- InGaZnO4 (amorphous, low density, 5.53 g/cm³), Zn atom (neighbours O at 1.93, 1.94, 1.94 and 2.05 Å; nearest metal Zn at 3.06 Å), sample 5, generated by quenching, no defect introduced: HSE06 ΔSCF on r2SCAN geometries (remark: not checked against measurements; a learned potential made the glass) ΔEB(Zn 2p) with respect to the pristine-film Zn average -0.25 eV
- Hf(OMe)4 adsorbed on amorphous SiO2 with 4.1 Si-CH3 per nm², molecular adsorption, coverage 0.69 nm⁻²: r2SCAN+rVV10 (remark: one small patch, and a learned potential made the glass) shortest bond from adsorbate Hf to surface O 2.21 angstrom, shortest bond from adsorbate O to surface Si 1.80 angstrom, largest change in Hf–O bond distance upon adsorption 0.220 angstrom, largest change in C–O bond distance upon adsorption 0.042 angstrom
- gaseous Ru(CO)2, name: dicarbonylruthenium: r2SCAN-D4//ωB97X-D3(BJ) (remark: not checked against measurements) vertical ionization energy 7.63 eV, adiabatic ionisation potential (AIP) 7.60 eV, EA_v 1.12 eV, AEA 1.50 eV, VDE (anion) 2.02 eV
- NH3 adsorbed on the clean RuO2(110) surface, molecular adsorption, coverage 0.85 nm⁻²: vdW-DF2 (remark: the same calculation in r2SCAN+rVV10 missed its lab check) electronic adsorption energy ΔE_ads, exothermic negative -1.62 eV